Relaxed structures from a DFT study of Be on Ga's site at the As core of the Frank partial of vacancy type in GaAs (F-43m)

They can include metastable forms and reference structures, such as a clean host or a free molecule. Learned potentials proposed many of the starting structures, and made any amorphous part.

The defect in the dipole's cell (As308BeGa307, charge +1), relaxed in r2SCAN:
616
Lattice="21.3215 -21.2769 -1.8854 20.0624 21.2769 1.9412 0 0 16.0337" pbc="T T T"
As 23.978 -11.871 0.046
Ga 26.297 -11.041 0.02
As 26.297 -8.582 0.025
Ga 21.707 -7.748 0.049
Ga 28.537 -7.603 -0.012
As 33.073 -7.435 0.02
Ga 7.87 -6.641 0.047
Ga 35.278 -6.243 0.045
As 28.512 -5.197 0.01
Ga 24.013 -4.542 0.036
As 7.916 -4.169 0.037
Ga 30.555 -3.871 0.023
As 35.283 -3.72 0.045
Ga 10.276 -3.612 -0.026
Ga 3.355 -2.953 0.034
As 24.098 -2.107 0.039
Ga 29.54 -1.691 0.033
Ga 26.364 -1.225 0.017
As 3.499 -0.468 0.049
As 37.714 -0.343 0.049
As 19.119 -18.332 0.094
Ga 21.509 -17.572 0.1
As 21.597 -15.109 0.074
Ga 23.955 -14.334 0.062
Ga 16.955 -14.093 0.076
As 17.008 -11.626 0.07
Ga 19.354 -10.94 0.062
Ga 12.436 -10.401 0.079
As 19.383 -8.488 0.062
As 12.449 -7.944 0.092
Ga 14.812 -7.368 0.063
As 21.709 -5.301 0.053
As 14.836 -4.928 0.07
Ga 17.184 -4.306 0.075
Ga 37.642 -2.838 0.053
As 17.226 -1.882 0.107
Ga 19.546 -1.157 0.079
Ga 12.676 -0.549 0.125
Ga 14.92 2.142 0.253
As 12.558 1.787 0.947
Ga 9.486 7.582 1.761
As 7.383 6.179 1.933
As 14.101 7.665 1.919
As 9.542 10.041 1.854
As 16.314 11.04 1.946
Ga 11.689 11.358 1.899
Ga 27.49 -14.295 2.032
As 27.487 -11.788 2.032
Ga 29.681 -10.591 1.979
As 29.762 -8.135 2.011
Ga 25.156 -7.764 2.034
Ga 31.894 -6.757 2.023
As 25.154 -5.313 2.039
Ga 27.413 -4.384 2.021
As 31.888 -4.251 2.031
As 4.508 -3.831 2.035
Ga 6.895 -3.165 2.039
Ga 34.058 -2.917 2.042
As 27.726 -1.953 2.027
Ga 22.99 -1.244 2.05
As 7.177 -0.651 2.035
As 34.069 -0.294 2.04
Ga 4.818 0.32 2.026
Ga 31.874 0.999 2.03
As 22.979 1.184 2.049
Ga 25.291 1.954 2.034
As 4.985 2.82 2.014
As 32.161 3.481 2.023
Ga 7.393 3.593 2.045
Ga 34.547 4.037 2.024
As 25.3 4.361 2.028
Ga 27.647 4.928 2.023
Ga 20.804 5.312 2.046
As 34.66 6.523 2.013
As 27.731 7.361 2.007
As 20.858 7.749 1.99
Ga 30.11 7.863 2.009
Ga 23.172 8.484 1.997
Ga 16.345 8.6 1.966
As 30.131 10.321 2.001
As 23.196 10.928 1.982
Ga 25.536 11.606 1.99
Ga 18.622 11.877 1.964
As 25.568 14.054 1.98
As 18.642 14.332 1.953
Ga 20.982 15.112 1.967
As 21.047 17.571 1.96
As 22.706 -18.399 2.109
Ga 17.946 -17.482 2.095
As 25.144 -15.145 2.069
As 18.072 -15.002 2.081
Ga 20.433 -14.269 2.077
As 20.486 -11.806 2.066
As 13.554 -11.333 2.071
Ga 22.822 -11.039 2.052
Ga 15.904 -10.706 2.073
As 22.846 -8.581 2.051
As 15.924 -8.252 2.074
As 8.963 -7.57 2.056
Ga 18.271 -7.611 2.067
Ga 11.311 -6.963 2.065
As 18.291 -5.171 2.074
As 11.322 -4.477 2.072
Ga 20.607 -4.445 2.06
Ga 13.722 -4.08 2.079
As 20.679 -2.007 2.068
As 13.679 -1.675 2.103
Ga 16.06 -1.047 2.104
Ga 38.956 0.466 2.052
As 16.214 1.349 2.136
Ga 18.492 2.113 2.082
As 18.502 4.543 2.082
Ga 13.954 5.276 2.165
As 11.553 4.724 2.613
As 12.633 1.594 3.54
As 10.859 6.915 3.64
Be 10.909 3.017 3.856
Ga 12.918 8.313 3.894
As 12.899 10.743 3.909
Ga 15.142 11.798 3.944
As 15.154 14.272 3.937
As 17.507 17.613 3.947
Ga 26.284 -11.039 4.035
As 26.289 -8.579 4.041
As 12.451 -7.938 4.044
Ga 28.52 -7.58 4.018
As 33.075 -7.431 4.028
Ga 35.282 -6.238 4.049
As 28.502 -5.181 4.034
Ga 24.015 -4.542 4.047
Ga 30.554 -3.87 4.036
As 35.284 -3.717 4.045
Ga 3.359 -2.951 4.031
Ga 29.54 -1.69 4.021
Ga 26.367 -1.227 4.045
As 3.505 -0.468 4.004
Ga 1.169 0.407 3.998
As 30.534 0.505 4.04
Ga 35.363 0.526 4.037
As 26.394 1.154 4.048
As 8.67 2.615 4.023
As 35.625 3.056 4.033
Ga 3.786 3.653 4.009
As 28.738 4.12 4.046
As 21.909 4.458 4.045
Ga 31.127 4.481 4.039
Ga 24.22 5.196 4.047
As 31.218 6.939 4.019
Ga 33.582 7.484 4.02
As 24.277 7.625 4.004
As 17.465 7.797 3.98
Ga 26.618 8.276 3.99
Ga 19.76 8.596 3.993
As 26.648 10.71 3.988
As 19.761 11.046 3.973
Ga 29.022 11.247 4.001
Ga 22.087 11.804 3.982
As 22.127 14.261 3.972
Ga 24.48 14.972 3.985
Ga 17.475 15.146 3.953
Ga 19.876 18.411 3.958
As 19.973 20.887 3.951
As 19.119 -18.334 4.103
Ga 21.509 -17.577 4.107
As 21.594 -15.113 4.084
Ga 23.951 -14.338 4.07
Ga 16.951 -14.098 4.083
As 23.97 -11.873 4.058
As 17.006 -11.631 4.075
Ga 19.352 -10.942 4.071
Ga 12.442 -10.393 4.06
As 19.382 -8.49 4.069
Ga 21.706 -7.749 4.057
Ga 14.812 -7.362 4.085
Ga 7.859 -6.649 4.059
As 21.711 -5.303 4.061
As 14.833 -4.92 4.095
Ga 17.184 -4.313 4.082
As 7.896 -4.179 4.061
Ga 37.643 -2.835 4.061
As 24.101 -2.108 4.054
As 17.231 -1.891 4.08
Ga 19.549 -1.157 4.064
As 37.714 -0.341 4.054
As 19.548 1.274 4.1
Ga 21.853 2.025 4.056
Ga 14.969 2.157 4.057
Ga 17.371 5.364 4.085
Ga 10.26 -3.66 4.177
Ga 12.66 -0.733 4.154
Ga 8.256 0.133 4.152
As 15.075 4.549 4.177
As 10.327 -1.246 4.824
Ga 28.611 1.831 4.802
Ga 9.561 7.419 5.724
As 9.593 9.947 5.802
Ga 29.719 -10.655 5.941
As 7.403 6.144 5.902
As 14.111 7.661 5.916
Ga 11.687 11.359 5.899
Ga 27.51 -14.318 6.025
As 27.501 -11.809 6.024
As 29.778 -8.182 6
Ga 25.153 -7.76 6.046
Ga 31.894 -6.766 6.032
Ga 27.412 -4.378 6.043
As 31.89 -4.255 6.042
As 4.464 -3.857 6.042
As 27.744 -1.949 6.046
As 34.129 -0.326 6.049
Ga 4.67 0.343 6.034
Ga 31.934 0.878 6.041
Ga 25.219 1.916 6.042
As 5.029 2.821 6.004
As 32.158 3.417 6.032
Ga 7.499 3.585 6
Ga 34.532 4.027 6.036
As 25.341 4.345 6.032
Ga 27.673 5.063 6.028
Ga 20.806 5.303 6.048
As 34.656 6.515 6.027
As 27.716 7.46 6.014
As 20.864 7.743 6.002
Ga 30.112 7.883 6.017
Ga 23.177 8.484 6.006
Ga 16.352 8.601 5.976
As 30.138 10.336 6.009
As 23.193 10.925 5.99
As 16.321 11.043 5.955
Ga 25.538 11.582 5.998
Ga 18.627 11.881 5.972
As 25.563 14.034 5.991
As 18.645 14.336 5.961
Ga 20.985 15.113 5.972
As 21.05 17.573 5.963
As 22.717 -18.401 6.111
Ga 17.944 -17.481 6.102
As 25.155 -15.15 6.069
As 18.069 -15.001 6.09
Ga 20.43 -14.269 6.084
As 20.483 -11.805 6.076
As 13.542 -11.313 6.078
Ga 22.818 -11.037 6.062
Ga 15.901 -10.722 6.079
As 22.843 -8.579 6.062
As 15.925 -8.275 6.077
As 8.974 -7.58 6.063
Ga 18.269 -7.621 6.075
Ga 11.359 -7.106 6.077
As 25.153 -5.309 6.052
As 18.289 -5.184 6.079
As 11.407 -4.679 6.082
Ga 20.603 -4.454 6.067
Ga 13.736 -4.011 6.102
Ga 6.828 -3.19 6.057
Ga 34.073 -2.937 6.052
As 20.656 -2.018 6.071
As 13.834 -1.557 6.138
Ga 22.97 -1.255 6.057
Ga 16.187 -1.028 6.105
As 6.909 -0.667 6.06
Ga 38.964 0.463 6.06
As 22.938 1.172 6.055
As 16.038 1.379 6.13
Ga 18.383 2.123 6.088
As 18.497 4.548 6.08
Ga 13.885 5.269 6.195
As 11.463 4.789 6.51
As 10.323 -1.238 7.348
Ga 28.611 1.832 7.276
As 10.904 6.925 7.67
Ga 12.949 8.339 7.892
As 12.905 10.759 7.911
Ga 15.15 11.811 7.95
As 15.157 14.283 7.945
Ga 26.297 -11.044 8.032
As 26.297 -8.585 8.042
Ga 28.542 -7.614 8.018
As 33.075 -7.448 8.037
As 28.516 -5.206 8.037
Ga 30.556 -3.875 8.048
Ga 10.266 -3.666 7.989
Ga 3.355 -2.958 8.047
Ga 26.362 -1.221 8.038
Ga 8.252 0.107 7.986
Ga 1.165 0.405 8.036
As 30.532 0.504 8.039
As 26.395 1.159 8.037
As 35.624 3.052 8.04
Ga 3.804 3.649 7.993
As 28.737 4.126 8.016
As 21.918 4.456 8.046
Ga 31.127 4.483 8.021
Ga 24.226 5.194 8.019
As 31.216 6.94 8.02
Ga 33.577 7.498 8.025
As 24.275 7.623 8.016
As 17.466 7.798 7.994
Ga 26.616 8.272 8.036
Ga 19.761 8.594 8.002
As 26.642 10.704 8.014
As 19.759 11.042 7.982
Ga 29.015 11.242 8.012
Ga 22.083 11.796 7.993
As 22.114 14.25 7.981
Ga 24.462 14.952 7.989
Ga 17.48 15.152 7.962
As 17.512 17.619 7.954
Ga 19.886 18.415 7.966
As 19.999 20.891 7.957
As 19.119 -18.334 8.106
Ga 21.51 -17.573 8.106
As 21.597 -15.111 8.086
Ga 23.955 -14.336 8.07
Ga 16.953 -14.094 8.094
As 23.978 -11.872 8.06
As 17.006 -11.627 8.088
Ga 19.352 -10.941 8.081
Ga 12.434 -10.406 8.096
As 19.381 -8.49 8.08
As 12.448 -7.951 8.109
Ga 21.704 -7.748 8.068
Ga 14.814 -7.386 8.079
Ga 7.862 -6.654 8.063
Ga 35.279 -6.247 8.064
As 21.708 -5.302 8.071
As 14.843 -4.95 8.08
Ga 24.01 -4.54 8.056
Ga 17.19 -4.326 8.088
As 7.9 -4.186 8.053
As 35.284 -3.723 8.063
Ga 37.643 -2.839 8.071
As 24.098 -2.106 8.058
As 17.243 -1.904 8.111
Ga 29.541 -1.694 8.055
Ga 19.559 -1.165 8.09
Ga 12.621 -0.71 8.112
As 3.498 -0.473 8.059
As 37.713 -0.344 8.066
Ga 35.362 0.522 8.062
As 19.558 1.266 8.06
Ga 21.861 2.023 8.06
As 8.593 2.63 8.083
Ga 17.395 5.367 8.09
Ga 15.012 2.164 8.231
As 15.097 4.555 8.159
Ga 10.963 3.476 8.485
As 12.657 1.641 8.943
Ga 9.54 7.404 9.736
As 9.593 9.921 9.806
As 7.388 6.121 9.913
As 14.104 7.689 9.933
Ga 11.694 11.337 9.913
Ga 27.498 -14.305 10.028
As 27.499 -11.806 10.03
Ga 29.734 -10.688 9.966
As 29.788 -8.208 10.013
Ga 25.155 -7.767 10.05
Ga 31.898 -6.783 10.043
Ga 27.411 -4.385 10.038
As 31.894 -4.272 10.049
As 27.722 -1.953 10.046
Ga 4.801 0.301 10.045
Ga 31.873 0.998 10.048
As 4.983 2.802 10.026
Ga 7.394 3.549 10.042
As 32.16 3.48 10.04
Ga 34.546 4.036 10.041
As 25.299 4.363 10.044
Ga 27.647 4.927 10.04
As 34.659 6.523 10.03
As 27.729 7.36 10.024
As 20.857 7.749 10.018
Ga 30.108 7.862 10.026
Ga 23.172 8.483 10.019
Ga 16.355 8.605 9.991
As 30.129 10.319 10.018
As 23.193 10.925 10.002
As 16.318 11.045 9.964
Ga 25.532 11.6 10.008
Ga 18.626 11.879 9.982
As 25.561 14.046 9.997
As 18.643 14.334 9.971
Ga 20.983 15.111 9.984
As 21.047 17.57 9.976
As 22.693 -18.402 10.118
Ga 17.948 -17.482 10.11
As 25.147 -15.149 10.07
As 18.072 -15.003 10.097
Ga 20.434 -14.271 10.093
As 20.486 -11.806 10.083
As 13.552 -11.333 10.09
Ga 22.823 -11.041 10.068
Ga 15.903 -10.709 10.093
As 22.845 -8.582 10.068
As 15.923 -8.255 10.095
As 8.96 -7.571 10.075
Ga 18.271 -7.615 10.086
Ga 11.309 -6.974 10.085
As 25.153 -5.315 10.056
As 18.292 -5.176 10.094
As 11.32 -4.488 10.094
Ga 20.607 -4.447 10.079
Ga 13.725 -4.121 10.087
As 4.494 -3.846 10.053
Ga 6.88 -3.201 10.068
Ga 34.058 -2.925 10.06
As 20.682 -2.009 10.085
As 13.7 -1.713 10.102
Ga 22.991 -1.243 10.067
Ga 16.086 -1.074 10.1
As 7.145 -0.7 10.073
As 34.067 -0.298 10.057
Ga 38.955 0.464 10.068
As 22.98 1.184 10.067
As 16.249 1.323 10.121
Ga 25.291 1.957 10.052
Ga 18.525 2.11 10.086
As 18.535 4.538 10.074
Ga 20.829 5.312 10.051
Ga 13.989 5.3 10.187
As 11.576 4.765 10.639
As 12.717 1.549 11.432
As 10.848 6.908 11.7
Ga 12.916 8.302 11.923
As 12.895 10.73 11.932
Ga 26.297 -11.048 12.043
As 26.296 -8.587 12.049
Ga 28.535 -7.605 12.012
As 33.077 -7.459 12.049
As 28.512 -5.201 12.035
Ga 30.555 -3.874 12.046
Ga 29.539 -1.694 12.031
As 3.496 -0.478 12.025
Ga 1.162 0.402 12.015
As 35.626 3.055 12.048
Ga 3.764 3.652 12.011
As 31.217 6.938 12.036
Ga 33.581 7.483 12.038
As 24.279 7.624 12.023
As 17.451 7.797 12.013
Ga 26.619 8.275 12.008
Ga 19.749 8.598 12.021
As 26.647 10.708 12.006
As 19.755 11.043 11.994
Ga 29.021 11.245 12.02
Ga 15.14 11.789 11.965
Ga 22.082 11.799 12.003
As 15.152 14.264 11.956
As 22.12 14.254 11.991
Ga 24.472 14.96 12.003
Ga 17.472 15.141 11.972
As 17.506 17.608 11.964
Ga 19.875 18.407 11.975
As 19.972 20.884 11.966
As 19.118 -18.334 12.118
Ga 21.506 -17.575 12.123
As 21.599 -15.112 12.097
Ga 23.958 -14.339 12.082
Ga 16.953 -14.099 12.1
As 23.979 -11.875 12.07
As 17.007 -11.631 12.094
Ga 19.353 -10.942 12.089
Ga 12.442 -10.392 12.079
As 19.382 -8.49 12.089
As 12.452 -7.935 12.067
Ga 21.706 -7.75 12.075
Ga 14.812 -7.359 12.105
Ga 7.862 -6.647 12.083
Ga 35.278 -6.251 12.07
As 21.709 -5.303 12.08
As 14.832 -4.914 12.121
Ga 24.012 -4.542 12.063
Ga 17.185 -4.314 12.099
As 7.9 -4.175 12.093
As 35.283 -3.726 12.063
Ga 3.351 -2.962 12.05
Ga 37.642 -2.84 12.078
As 24.096 -2.107 12.072
As 17.234 -1.891 12.096
Ga 19.552 -1.156 12.08
Ga 26.361 -1.226 12.061
Ga 12.686 -0.78 12.144
As 37.713 -0.344 12.07
As 30.532 0.502 12.056
Ga 35.362 0.524 12.052
As 26.39 1.154 12.066
As 19.546 1.275 12.121
Ga 21.852 2.025 12.073
Ga 15.052 2.147 12.052
As 8.549 2.601 12.091
As 28.735 4.119 12.064
As 15.176 4.536 12.133
As 21.911 4.458 12.064
Ga 31.125 4.481 12.057
Ga 24.221 5.195 12.066
Ga 17.444 5.368 12.082
Ga 10.264 -3.648 12.2
Ga 8.239 0.097 12.177
Ga 10.995 3.14 12.345
As 10.343 -1.223 12.839
Ga 28.609 1.828 12.818
Ga 9.557 7.329 13.83
As 9.611 9.872 13.832
As 7.357 6.142 13.917
Ga 11.692 11.322 13.937
As 27.5 -11.805 14.043
Ga 29.721 -10.659 13.954
As 29.78 -8.183 14.006
Ga 31.894 -6.767 14.043
Ga 27.415 -4.385 14.044
As 4.955 2.82 14.022
As 32.159 3.416 14.048
Ga 27.67 5.062 14.047
As 34.658 6.515 14.044
As 13.999 7.534 13.958
As 27.717 7.459 14.032
As 20.865 7.742 14.021
Ga 30.113 7.883 14.034
Ga 16.257 8.53 14.003
Ga 23.178 8.485 14.025
As 30.138 10.336 14.027
As 23.194 10.925 14.009
As 16.286 10.992 13.976
Ga 25.539 11.584 14.016
Ga 18.598 11.853 13.992
As 25.565 14.037 14.01
As 18.63 14.314 13.98
Ga 20.972 15.1 13.991
As 21.041 17.562 13.981
As 22.701 -18.4 14.134
Ga 17.947 -17.48 14.12
As 25.148 -15.146 14.091
As 18.073 -15.001 14.106
Ga 20.435 -14.27 14.101
Ga 27.503 -14.311 14.066
As 20.488 -11.805 14.092
As 13.543 -11.312 14.096
Ga 22.824 -11.04 14.077
Ga 15.902 -10.718 14.098
As 22.847 -8.581 14.076
As 15.924 -8.269 14.098
Ga 25.158 -7.765 14.057
As 8.978 -7.576 14.084
Ga 18.268 -7.614 14.094
Ga 11.361 -7.09 14.097
As 25.155 -5.313 14.063
As 18.284 -5.176 14.102
As 11.408 -4.659 14.107
Ga 20.6 -4.45 14.086
As 31.89 -4.256 14.052
Ga 13.734 -3.981 14.125
As 4.468 -3.85 14.063
Ga 6.832 -3.171 14.089
Ga 34.073 -2.937 14.066
As 20.649 -2.013 14.094
As 27.743 -1.954 14.052
Ga 22.964 -1.253 14.075
Ga 16.19 -1.013 14.116
As 6.919 -0.64 14.113
As 34.128 -0.326 14.065
Ga 4.663 0.337 14.052
Ga 38.963 0.462 14.077
Ga 31.933 0.878 14.056
As 22.93 1.174 14.077
Ga 25.214 1.916 14.061
Ga 18.372 2.126 14.111
Ga 7.37 3.599 14.059
Ga 34.533 4.027 14.052
As 25.336 4.345 14.054
As 18.504 4.549 14.109
Ga 13.902 5.086 14.128
Ga 20.809 5.301 14.072
As 13.835 -1.523 14.172
As 16.03 1.391 14.173
As 12.13 3.414 14.455
Ga 28.61 1.832 15.291
As 10.375 -1.177 15.368
As 10.732 6.847 15.86
As 12.882 10.678 15.946
Ga 8.326 0.21 15.991
Ga 3.777 3.656 16.029
As 28.737 4.126 16.033
Ga 31.128 4.482 16.037
Ga 24.219 5.194 16.042
As 31.218 6.941 16.037
Ga 33.578 7.498 16.042
As 24.278 7.623 16.032
As 17.452 7.793 16.003
Ga 12.836 8.219 15.953
Ga 19.749 8.594 16.012
As 26.646 10.706 16.031
As 19.755 11.04 15.998
Ga 29.018 11.245 16.03
Ga 15.118 11.773 15.97
Ga 22.081 11.797 16.008
As 15.146 14.257 15.964
As 22.114 14.251 15.998
Ga 24.464 14.957 16.007
Ga 17.467 15.138 15.979
As 17.507 17.609 15.972
Ga 19.88 18.41 15.983
As 19.996 20.888 15.976
Ga 1.164 0.405 16.055
As 30.532 0.506 16.055
Ga 35.363 0.524 16.077
As 26.394 1.155 16.052
As 19.542 1.274 16.089
Ga 21.848 2.024 16.083
As 8.592 2.819 16.076
As 35.626 3.053 16.056
As 21.908 4.458 16.076
Ga 17.382 5.366 16.118
Ga 26.618 8.273 16.052
Ga 10.745 4.34 16.243
As 15.102 4.541 16.18
